With r2SCAN meta-GGA, we obtain for Ir solute atom in the [001]-tilt Σ5 (310) symmetric grain boundary of bcc Mo (preferred interstitial site, areal solute density 1/0.78 nm⁻²) (remark: this method missed its lab check) a solute segregation energy, referenced to a substitutional site in bulk Mo (negative values favour segregation) of 0.73 eV.